Simulation summary

Calculations on the A step (close-packed, with a square microfacet) on the (111) surface of Pt [Fm-3m] (unreconstructed, one layer high, from the vicinal (335) surface with terraces 8.8 Å wide) with GGA-PBEsol (remark: the same calculation in r2SCAN+rVV10 missed its lab check) yield a step energy per repeat unit along the edge of 383 meV and a step formation energy β per unit length of 138.2 meV/Å.